Task: estimate the r2SCAN result for Ca$_2$IrPt$_3$ (space group No. 166) (remark: without LO-TO splitting).
Answer: highest zone-center phonon 224 cm-1

Q: What does r2SCAN give for lithium stannate (space group No. 65)?
A: The electron effective mass is 0.35 m_e.

Q: What does mBEEF give for CdI2-type palladium ditelluride?
A: The calculated band gap is 0.0 eV.
When it is measured, the band gap is 0 eV (C6, a metal, no gap).

Q: What does HSE06 give for bismuth oxytelluride (space group No. 139) (remark: doubtful)?
A: The calculated band gap is 0.3 eV.

Q: What does HSE06 give for WInO4 (space group P21/c) (-3.6% uniaxial strain along [100])?
A: The volume is 12 Å³/atom.

Task: estimate the r2SCAN result for CoRh$_2$In (space group No. 225) (remark: without LO-TO splitting).
Answer: highest zone-center phonon 212 cm-1

Task: estimate the BEEF-vdW result for LaPdZn$_2$Al (space group No. 44).
Answer: formation energy -0.5 eV/atom

Q: What does vdW-DF-cx give for CS14 (space group R-3m) (at 3 GPa) (remark: without LO-TO splitting)?
A: The highest zone-center phonon is 1503 cm-1.

Q: What does HSE06+D3 give for 3R-molybdenum diselenide (space group No. 160)?
A: The calculated smallest direct gap is 2.020 eV.
In experiments on MoSe2 (P63/mmc), the smallest direct gap is 1.55 eV (single crystal, 300 K, A exciton transition energy, exciton binding not added, piezoreflectance).

Q: What does PBEsol give for In3Ga3As2P4 (space group Pmm2) (remark: without LO-TO splitting)?
A: The highest zone-center phonon is 348 cm-1.

Task: estimate the r2SCAN result for MgTi$_2$B$_6$ (space group No. 191).
Answer: formation energy -0.8 eV/atom

Q: What does PBEsol give for HfTaNbC$_3$ (space group No. 156) (+2.4% biaxial strain in the (11-20) plane)?
A: The electron-phonon coupling constant λ is 0.666 and the electrons' mean free path at 300 K is 4.775 nm.

Q: What does optB88-vdW give for SrMgZnGa$_2$ (space group No. 119) (at 4 GPa)?
A: The volume is 21 Å³/atom.

Q: What does r2SCAN give for GaAlAs2 (space group C2/m)?
A: The formation energy is -0.3 eV/atom.

Task: estimate the mBJ result for Be2Cd2SeTe3 (space group Fmm2).
Answer: hole mass (harmonic mean over directions) 0.369 m_e

Task: estimate the r²SCAN-L result for Co$_2$HfGa (space group No. 123).
Answer: density of states within about 0.2 eV of the Fermi level 0.685 states/eV per atom and mean Fermi velocity 2.929 10⁵ m/s